{"compound": "In/GaP(110) metal-semiconductor junction", "method": "r2SCAN with HSE06 band edges", "remark": "this method failed a lab check: a barrier's change between two contacts on one III–V crystal; this method failed a lab check: a barrier's change between two nitrides or other such compounds on Si or Ge", "φBn [eV]": 1.59, "φBp [eV]": 0.64, "experiment": "In on GaP: Schottky barrier for holes = 1.04 eV ((110) face, laterally homogeneous, image-force corrected, I/V)"}
{"compound": "CdTe/Hg0.625Mg0.375S0.125Te0.875 on Cd0.9375Mg0.0625Te(001)", "method": "HSE06 + spin-orbit coupling", "conduction band lineup (Hg0.625Mg0.375S0.125Te0.875 measured from CdTe) [eV]": -0.529, "valence band lineup (CdTe measured from Hg0.625Mg0.375S0.125Te0.875) [eV]": -0.078, "calculated band gap Eg of CdTe [eV]": 1.267, "calculated band gap Eg of Hg0.625Mg0.375S0.125Te0.875 [eV]": 0.661}